Calculated properties

The etch step (*Si)2SiF2 + Br(g) → (*Si)SiBrF2 + *Si• (Br• breaking the Si-Si back bond; once the site has reacted with 1 F2) on Si(111), with one F on each top Si atom (1.15 nm² cell) was studied in r²SCAN+rVV10 (remark: an adsorbed atom starts beneath the surface; the path was followed in a higher electronic state), where its new Si–Br bond length in the product equals 2.18 angstrom.